First-principles data

| crystal | space group | case | functional | density of states within about 0.2 eV of the Fermi level [states/eV per atom] |
|---|---|---|---|---|
| KAgF5 | C2/m | (100) surface, 12.7 Å film | mBEEF | 0.069 |
| niobium molybdenum germanide Nb₆Mo₅Ge | Immm | (001) facet, 6.8 Å slab | HSE03 | 0.947 |